First-principles data

HSE06-D3(BJ)//r2SCAN+rVV10 run on amorphous SiO2 surface bearing 4.1 OH groups per nm², Mo(CO)6 adsorbed on a full inhibitor layer of 1,3-dimethylimidazol-2-ylidene (bound by IMe + H* → C5H9N2*; 0.7 per nm²), supercell area of 1.45 nm² (remark: not checked against measurements; one patch of a glass that a learned potential made; the slab has a lower form) finished: molecular adsorption energy (negative if bound) = -0.66 eV
HSE06-D3(BJ)//r2SCAN+rVV10 run on amorphous Si3N4 with 4.3 NH2 and 4.3 NH per 100 Å² of surface, HfCl4 adsorbed on a full inhibitor layer of benzenethiol (bound by PhSH + NH2* → C6H5S* + NH3; 3.4 per nm²), less one molecule per cell,, supercell area of 1.16 nm² (remark: not checked against measurements; one patch of a glass that a learned potential made; the slab has a lower form) finished: molecular adsorption energy (negative if bound) = -1.55 eV